HfZr2Pd4As4 [P1], neutral Zr_i, relative to the pure elements, supercell of 33 atoms | MACE-MPA-0 (machine-learned potential) | formation enthalpy: -2.24 eV
Hf2TiGeO8 [P2/m], neutral F interstitial, 24-atom cell, from the pure elements | r²SCAN | formation enthalpy: 1.45 eV